First-principles data

We ran PBEsol on GaAl3O6 [R3] (-0.75% biaxial strain in the (11-20) plane) and found that its volume is 8.8 Å^3/atom.
We ran PBE+D3 on InGaAlSb3 [No. 8] and found that its volume is 31.8 Å^3/atom.
When HfNbO4 [No. 59] (+1% isotropic strain within the (001) plane) is calculated with PBE, the a is 3.610 Å, the length of lattice vector b is 3.628 Å, the c lattice constant is 10.33 Å, the ρ is 8.231 g/cm^3, the mean nearest-neighbour distance is 2.060 Å and the shortest center-to-vertex distance in the O coordination polyhedron is 2.049 Å.
When SrAl2PbO6 [No. 123] is calculated with PBE, the enthalpy of formation is -2.20 eV atom⁻¹.
When InAl3 [Cmmm] is calculated with PET-OMat-S (machine-learned potential) (remark: doubtful: it relaxed to a cell whose proportions differ from the given one's by over 8%), the volume is 19.3 Å^3/atom.
When caesium cadmium triiodide (CsCdI3) [No. 221] is calculated with PBEsol, the wavenumber of the lowest-lying optical phonon at the Brillouin zone centre (negative if imaginary) is 10.95 cm-1.
When InAlMgO4 [No. 160] ([11-20]–[0001] shear strain: +3%) is calculated with LDA, the average electron effective mass is 0.32 m₀.
When LaYCo4Cd4As4 [No. 6] is calculated with PBEsol, the DOS within ~0.4 eV of E_F is 0.693 states/eV per atom.
We ran SevenNet-l3i5 (machine-learned potential) on magnesium titanium trioxide (MgTiO3) [No. 99] and found that its wavenumber of the lowest-lying optical phonon at the Brillouin zone centre (negative if imaginary) is 101.3 cm-1.
When PbZnS2 [No. 140] is calculated with PBE, the volume is 21.5 Å^3/atom.
When InGa3Se3S [P3m1] (+1.5% uniaxial strain along [1-100]) is calculated with PBE0+D3(BJ)-ATM, the theoretical direct band gap is 1.891 eV.
When CoNiSi4 [No. 166] is calculated with PW91, the DOS within ~0.4 eV of E_F is 0.218 states/eV per atom.
When Ge2Si [No. 31] (uniaxial strain ∥ [001]: -4.5%) is calculated with MACE-MPA-0 (machine-learned potential), the volume is 21.9 Å^3/atom.
When Ni2Au2In3Sn3 [No. 156] (+0.8% isotropic strain within the (10-10) plane) is calculated with PBEsol, the volume is 20.7 Å^3/atom.
We ran SevenNet-0 (machine-learned potential) on Zn2GeSiN4 [No. 7] and found that its VRH shear modulus G is 92.29 GPa and its Hill Young's modulus E_H is 235.9 GPa.
We ran PBE on AgCu5Sb2 [Amm2] (-2% biaxial strain in the (001) plane) and found that its DOS within ~0.2 eV of E_F is 0.256 states/eV per atom, its ΔE vs. the undeformed cell is 4.063 meV per atom and its mean in-plane normal stress in the tension-positive convention is -2.067 GPa.
We ran r2SCAN on GeSi7 [No. 215] and found that its wavenumber of the lowest-lying optical phonon at the Brillouin zone centre (negative if imaginary) is 128.6 cm-1.
When Ag4CuAuIn2 [Pmm2] (on the lattice of Ag4CuNiIn2) is calculated with PBE, the mean nearest-neighbour distance is 2.809 Å and the Au-site bond length averaged over the 12 nearest neighbours is 2.909 Å.
When MgAl2SnO6 [P-3m1] (-3% biaxial strain in the (0001) plane) is calculated with LDA (VWN), the theoretical direct band gap is 0.192 eV.
When bismuth trisulfide (Bi2S3) [No. 166] (+1.5% isotropic strain within the (0001) plane) is calculated with optB88-vdW, the ΔE vs. the undeformed cell is 3.440 meV per atom and the mean in-plane normal stress in the tension-positive convention is 1.344 GPa.
We ran PBE+D3(BJ) on W3MoS8 [No. 44] (+0.75% isotropic strain within the (010) plane) and found that its a is 3.176 Å, its length of lattice vector b is 24.17 Å, its c lattice constant is 5.502 Å, its ρ is 7.108 g/cm^3, its mean nearest-neighbour distance is 2.409 Å and its shortest center-to-vertex distance in the S coordination polyhedron is 2.404 Å.
When ReTe2 [P-3m1] is calculated with SCAN (remark: doubtful: it includes the strain energy of another functional's geometry), the energy relative to the 2H phase is 106.2 meV per atom.
We ran optB88-vdW on titanium disulphide (TiS2) [No. 164] (constrained to the TiSe2 lattice) and found that its wavenumber of the lowest-lying optical phonon at the Brillouin zone centre (negative if imaginary) is -32.32 cm-1.
We ran PET-OMat-S (machine-learned potential) on NaAg4Sb2 [No. 166] (uniaxial strain ∥ [1-100]: -1.5%) and found that its volume is 23.5 Å^3/atom.